Compound, Symmetry, expt., Theory, Result
SnIrS4, P2_1/m, -, r²SCAN+rVV10, formation enthalpy -0.52 eV per atom
L21 Co2HfAl(210) surface, -, -, r2SCAN meta-GGA, surface energy γ 2.71 J m-2
AgBSe2, I-42d, -, r²SCAN+rVV10, formation enthalpy -0.13 eV per atom
Cu2TaO3, P2/c, -, r2SCAN meta-GGA, cell volume per atom 13.3 Å³/atom
orthorhombic Pt3Si, -, Pt3Si (phase not stated): formation enthalpy = -211 kJ/mol (298 K), r2SCAN meta-GGA, formation enthalpy -0.53 eV per atom
TiSe2S, P2_1/m, -, r²SCAN+rVV10, D_calc 4.79 g/cc; energy above the lowest-energy combination of other phases 29 meV atom⁻¹; cohesive energy 4.38 eV per atom
BaSn2AsN, Pc, -, r2SCAN meta-GGA, total magnetic moment per atom 0.00 μB/atom
V3WFe8Ga4, Pm-3m, -, r2SCAN meta-GGA, B_0 165 GPa